Within r2SCAN meta-GGA, Y3Co7Ni2 (No. 166) is found to have an electrons per atom (filled shells, Y 4d) of 2.4, a band centre from the Fermi level (filled shells, Y 4d) of -2.53 eV, an electrons per atom (filled shells, Co 3d) of 7.8, a band centre from the Fermi level (filled shells, Co 3d) of -2.48 eV, an electrons per atom (filled shells, Ni 3d) of 8.8 and a band centre from the Fermi level (filled shells, Ni 3d) of -2.00 eV. K2LuIrO6 (Fm-3m) was studied in r2SCAN meta-GGA, where its bulk modulus equals 137 GPa. Na3LiNp3Se8 (No. 166) was studied in r2SCAN+rVV10, where its nearest neighbours (Np–Se) equals 2.80 Å, its nearest neighbours (Li–Se) equals 2.87 Å and its nearest neighbours (Na–Se) equals 2.94 Å. Within r2SCAN+rVV10, MnSn2SbSe5 (Cmc21) is found to have an electron density of states mass of 0.63 m_e, an effective density of conduction states at 300 K of 1.3e+19 per cm³, a distance to the next conduction band of its spin of 0.31 eV, a hole mass of 2.3 m_e, a hole density of states mass of 5.5 m_e and an effective density of valence states at 300 K of 3.2e+20 per cm³. Within HSE06 hybrid DFT, C8H6BrNS (No. 19) is found to have a calculated least direct gap of 2.99 eV and a calculated band gap with spin-orbit coupling of 2.98 eV. Within r2SCAN+rVV10, Rb3Mg2SnCl9 (No. 164) is found to have an energy above hull of 33 meV/atom, a cohesive energy of 3.49 eV/atom, a density of 3.01 g/cm³ and a formation energy with spin-orbit coupling of -2.066 eV/atom. Within r2SCAN meta-GGA, Ca4Ga2N (No. 141) is found to have an electrons per atom (filled shells, Ga 4s) of 1.5, a band centre from the Fermi level (filled shells, Ga 4s) of -5.60 eV, an electrons per atom (filled shells, Ga 4p) of 3.0, a band centre from the Fermi level (filled shells, Ga 4p) of -1.18 eV, an electrons per atom (filled shells, N 2p) of 4.9 and a band centre from the Fermi level (filled shells, N 2p) of -2.29 eV. Within r2SCAN+U, Ba3Mn2V4O14F2 (No. 12) is found to have a largest spin moment within a sphere of 4.24 μB. Within r2SCAN meta-GGA, Sc3RhGa3Ge2 (No. 189) is found to have an electrons per atom (filled shells, Ga 4p) of 2.3, a band centre from the Fermi level (filled shells, Ga 4p) of -4.11 eV, an electrons per atom (filled shells, Ge 4s) of 1.3, a band centre from the Fermi level (filled shells, Ge 4s) of -9.52 eV, an electrons per atom (filled shells, Ge 4p) of 3.1 and a band centre from the Fermi level (filled shells, Ge 4p) of -3.59 eV. Within r2SCAN meta-GGA, LaNi4Rh (Cmmm) is found to have a colour CIELAB (L*) of 82, a colour CIELAB (a*) of 1, a colour CIELAB (b*) of 3 and a colour CIELAB (C*) of 3. Within r2SCAN + spin-orbit coupling, Li4SnGeO6 (No. 5) is found to have a valence spin splitting of 0.00 meV and a conduction spin splitting of 0.00 meV. Within r2SCAN shifted to the HSE06 gap, RaPaO3 (Pnma) is found to have a refractive index at long wavelengths of 2.05, an electronic permittivity of 4.21, a refractive index at 589 nm of 2.19, a birefringence at long wavelengths of 0.010, a birefringence at 589 nm of 0.016 and an onset of direct absorption at 1 per μm of 2.22 eV.